Simulation summary

1. a-InGaZnO4 model prepared by cooling at 3 K/ps, Zn atom (bonded to 4 O; 3.73 Å from the defect) at an O vacancy holding one H (charge +1; as H on metal; the missing O was bonded to 2 Ga and 1 Zn; nearest metals Ga at 1.8 Å, Ga at 2.0 Å, Zn at 2.7 Å, Zn at 2.9 Å and Zn at 3.2 Å): LAK on r2SCAN geometries (remark: such values missed their lab check; a learned potential made the glass) quadrupole coupling C_Q of ⁶⁷Zn -22.2 MHz
2. α-cristobalite SiO2(101) with 4.9 single silanols per nm², band of the O-H stretch of hydrogen-bonded OH bonded to Hf and Si (one mode per cell) at the reacting site before the step O-HfCl3* + H2O → O-HfCl2(OH)* + HCl (earlier: HfCl4 binds at O-H and loses Cl as HCl), 1.6 nm² cell: DFT-PBEsol (remark: not checked against measurements; rough, from few k-points) infrared intensity (per cell, summed over both in-plane directions) 840 km/mol
3. bare Ru(0001), reaction ethanedithiol → C2H5S2* + H* (by C-H scission; ethanedithiol = 1,2-ethanedithiol), 1.01 nm² cell, gas at 10 Pa: transition-state theory on optB88-vdW//r2SCAN+rVV10 (remark: r2SCAN+rVV10 missed its lab check on sticking probabilities; with estimated vibrations) log10 of the net rate per site in s⁻¹, ignoring competing reactions (150 °C) 4.4, log10 of the net rate per site in s⁻¹, ignoring competing reactions (250 °C) 4.4, log10 of the net rate per site in s⁻¹, ignoring competing reactions (350 °C) 4.3, log10 of the net rate per site in s⁻¹, ignoring competing reactions (450 °C) 4.3
4. hydroxyl-terminated m-HfO2(-111) with 2.3 terminal and 2.3 bridging OH groups per nm², etch step *Hf + *OH + HCl(g) + H2O(g) → *Hf-Cl + H2O(g) + H2O(g) (HCl turning OH into H2O, with H2O as the proton's relay), simulation cell with a 1.31 nm² cross-section parallel to the surface: r2SCAN+rVV10 (remark: not checked against measurements; no saddle was found; the barrier from the intact adsorbed state is unknown) activation barrier (from the start of the path) 0.00 eV
5. monoclinic (P21/c) ZrO2 with In on 3.12% of the cation sites and Ta on 3.12% of the cation sites, stress-free, one quasi-random Zr30InTaO64 cell: r2SCAN+rVV10 (remark: not checked against measurements) mean optical permittivity 4.90
6. H-terminated Si(111) (one H per surface Si atom), etch step (*Si)SiHCl2 + HF(g) + H2O(g) → *SiH + H2O(g) + SiHCl2F(g) (HF breaking the last Si-Si back bond, with H2O as the proton's relay), computational cell spanning 1.15 nm² in the surface plane: transition-state theory on r2SCAN+rVV10 (remark: this method missed its lab check on barriers; a lower path may exist) log10 of the rate constant of crossing the barrier in s⁻¹ (from the adsorbed state, 25 °C) -20.2, log10 of the rate constant of crossing the barrier in s⁻¹ (from the adsorbed state, 250 °C) -7.0, log10 of the rate constant of crossing the barrier in s⁻¹ (from the adsorbed state, 600 °C) -0.1